Calculated properties

O_{i}–Ge_{Al} in corundum (Al2O3) (charge 0, spin 1/2, about C1 symmetry, nucleus: Al with 7 O at 1.87 to 2.12 Å, 2.01 Å from the atom with the most spin) was studied in HSE06 (remark: this charge is never the stable one; the isotropic part lacks core polarization), where its principal ²⁷Al hyperfine value (smallest in size) equals -27.3 MHz, its principal ²⁷Al hyperfine value (middle in size) equals -28.2 MHz and its principal ²⁷Al hyperfine value (largest in size) equals -30.0 MHz.
Hf_{Al}–Ca_{Al} in wurtzite AlN (charge -1, spin 1/2, about C1 symmetry, nucleus: Al with 4 N at 1.87 to 1.90 Å, 5.33 Å from the atom with the most spin) was studied in HSE06 (remark: the isotropic part lacks core polarization), where its principal ²⁷Al hyperfine value (smallest in size) equals 29.1 MHz, its principal ²⁷Al hyperfine value (middle in size) equals 29.1 MHz and its principal ²⁷Al hyperfine value (largest in size) equals 32.8 MHz.